Computed values

YInGaN3 (C2/m), under 3 GPa pressure / MACE-MPA-0 (machine-learned potential) / volume 12 Å³/atom